Compound & Space group & Method & Result \\
\hline
C$_{24}$H$_{24}$MnN$_{6}$O$_{8}$S$_{2}$ & P$\bar{1}$ & r²SCAN+rVV10 shifted to the HSE06 gap & refractive index at 589 nm (perpendicular to the ac plane) 1.63; refractive index at 589 nm (at 22° from a) 1.88; refractive index at 589 nm (at 31° from c) 2.82 \\
CaLuAgS$_{3}$ & C2/m & r²SCAN shifted to the HSE06 gap & refractive index at 589 nm (at 7° from a) 2.60; refractive index at 589 nm (along b) 2.63; refractive index at 589 nm (nearly perpendicular to the ab plane) 2.65 \\
Pb$_{13}$O$_{10}$Br$_{6}$ & C2/c & r²SCAN shifted to the HSE06 gap & refractive index at 589 nm (along b) 2.33; refractive index at 589 nm (at 48° from a) 2.34; refractive index at 589 nm (at 40° from c) 2.37 \\
PdH$_{2}$I$_{4}$ & P$\bar{1}$ & r²SCAN+rVV10 shifted to the HSE06 gap & refractive index at 589 nm (at 35° from b) 2.14; refractive index at 589 nm (at 36° from c) 2.72; refractive index at 589 nm (at 12° from a) 3.01 \\
RbIn(SeO$_{3}$)$_{2}$ & Pnma & r²SCAN shifted to the HSE06 gap & refractive index at 589 nm (along a) 1.80; refractive index at 589 nm (along b) 1.84; refractive index at 589 nm (along c) 1.74 \\
Sc2O2Se & I4/mmm & r²SCAN shifted to the HSE06 gap & refractive index at 589 nm (across c) 2.86; refractive index at 589 nm (along c) 2.48 \\
CoMnO4 & Pmc21 & r²SCAN+U+rVV10 shifted to the HSE06 gap & refractive index at 589 nm (along a) 3.14; refractive index at 589 nm (along b) 3.13; refractive index at 589 nm (along c) 2.44 \\
YZrIrO$_{6}$ & P$\bar{3}$1c & r²SCAN shifted to the HSE06 gap & refractive index at 589 nm (across c) 1.27; refractive index at 589 nm (along c) 2.85 \\
CsNaHfSe$_{3}$ & Cmcm & r²SCAN+rVV10 shifted to the HSE06 gap & refractive index at 589 nm (along a) 2.30; refractive index at 589 nm (along b) 2.30; refractive index at 589 nm (along c) 2.58 \\
RbAgThS$_{3}$ & Cmcm & r²SCAN+rVV10 shifted to the HSE06 gap & refractive index at 589 nm (along a) 2.49; refractive index at 589 nm (along b) 2.27; refractive index at 589 nm (along c) 2.49 \\
ordered Rb$_{2}$Sn$_{0.5}$Si$_{0.5}$Se$_{3}$ & P1 & r²SCAN+rVV10 shifted to the HSE06 gap & refractive index at 589 nm (at 9° from a) 2.07; refractive index at 589 nm (at 39° from c) 2.22; refractive index at 589 nm (at 44° from b) 2.22 \\
NaCu(CO$_{3}$)$_{2}$ & R$\bar{3}$ & r²SCAN shifted to the HSE06 gap & refractive index at 589 nm (across c) 4.17; refractive index at 589 nm (along c) 2.37 \\
Li$_{2}$FeGeO$_{4}$ & Pmn2$_{1}$ & r²SCAN+U shifted to the HSE06 gap & refractive index at 589 nm (along a) 1.81; refractive index at 589 nm (along b) 1.80; refractive index at 589 nm (along c) 1.81 \\
RbEu(SO$_{4}$)$_{2}$ & C2/c & r²SCAN shifted to the HSE06 gap & refractive index at 589 nm (at 29° from a) 1.65; refractive index at 589 nm (at 17° from c) 1.73; refractive index at 589 nm (along b) 1.75 \\
Na4HgSb2 & R-3m & r²SCAN+rVV10 shifted to the HSE06 gap & refractive index at 589 nm (across c) 2.61; refractive index at 589 nm (along c) 4.62 \\
Zn$_{2}$NiMn$_{3}$O$_{8}$ & C2/m & r²SCAN+U shifted to the HSE06 gap & refractive index at 589 nm (at 21° from a) 2.46; refractive index at 589 nm (along b) 2.49; refractive index at 589 nm (at 56° from c) 2.53 \\
AgVCl$_{5}$ & C2/c & r²SCAN+U+rVV10 shifted to the HSE06 gap & refractive index at 589 nm (along b) 2.04; refractive index at 589 nm (at 4° from c) 2.06; refractive index at 589 nm (nearly perpendicular to the bc plane) 2.20 \\
Na2CeGeSe4 & P2/m & r²SCAN+rVV10 shifted to the HSE06 gap & refractive index at 589 nm (nearly perpendicular to the ab plane) 2.90; refractive index at 589 nm (at 3° from a) 3.24; refractive index at 589 nm (along b) 3.45 \\
YBiRu$_{2}$O$_{7}$ & Imma & r²SCAN shifted to the HSE06 gap & refractive index at 589 nm (along a) 2.12; refractive index at 589 nm (along b) 2.65; refractive index at 589 nm (along c) 2.39 \\
AgPb(BF$_{4}$)F$_{2}$ & P1 & r²SCAN+rVV10 shifted to the HSE06 gap & refractive index at 589 nm (nearly perpendicular to the ab plane) 1.59; refractive index at 589 nm (at 5° from a) 1.61; refractive index at 589 nm (at 9° from b) 1.62 \\
RaLa$_{3}$Ni$_{2}$O$_{8}$ & Amm2 & r²SCAN+U shifted to the HSE06 gap & refractive index at 589 nm (along a) 1.47; refractive index at 589 nm (along b) 1.39; refractive index at 589 nm (along c) 2.37 \\
MgCrP$_{2}$O$_{7}$ & P$\bar{1}$ & r²SCAN+U shifted to the HSE06 gap & refractive index at 589 nm (at 17° from c) 1.63; refractive index at 589 nm (at 42° from a) 1.65; refractive index at 589 nm (at 48° from a) 1.66 \\
SrPuCl$_{4}$ & C2/c & r²SCAN+rVV10 shifted to the HSE06 gap & refractive index at 589 nm (along b) 1.91; refractive index at 589 nm (perpendicular to the bc plane) 1.94; refractive index at 589 nm (along c) 2.66 \\
Gd3MnGaS7 & P63 & r²SCAN shifted to the HSE06 gap & refractive index at 589 nm (across c) 2.65; refractive index at 589 nm (along c) 2.71 \\